Task: estimate the r2SCAN result for ZnCoY2C [#123].
Answer: EFG V_zz (Zn) -1.64 ×10²¹ V/m², (V_xx − V_yy)/V_zz at the Zn site 0.00, magnitude of e²qQ/h at the Zn site 4.85 MHz, frequency of the uppermost Zn NQR line 1.45 MHz, EFG V_zz (C) -2.57 ×10²¹ V/m² and (V_xx − V_yy)/V_zz at the C site 0.00

Q: What does r2SCAN+U give for Cr2Hg6O9 [#19]?
A: The mean atomic volume is 17.9 A^3/atom.